Simulation summary

When PuAgRb2Cl6 in I4/m is calculated with r²SCAN+U, the mean Bader charge (Rb) is 0.89 e, the mean Bader charge (Ag) is 0.65 e, the mean Bader charge (Pu) is 2.03 e and the mean Bader charge (Cl) is -0.74 e.
We ran r²SCAN+rVV10 on NpZnCsTe3 in Cmcm and found that its mean Bader charge (Cs) is 0.78 e, its mean Bader charge (Zn) is 0.53 e, its mean Bader charge (Np) is 1.66 e and its mean Bader charge (Te) is -0.99 e.
We ran r²SCAN+rVV10 on HgBi2O4 in C2/m and found that its mean Bader charge (Bi) is 1.89 e, its mean Bader charge (Hg) is 0.94 e and its mean Bader charge (O) is -1.18 e.
We ran r²SCAN+rVV10 on SnAgAsTe3 in P21/m and found that its mean Bader charge (Ag) is 0.10 e, its mean Bader charge (Sn) is 0.69 e, its mean Bader charge (As) is 0.17 e and its mean Bader charge (Te) is -0.32 e.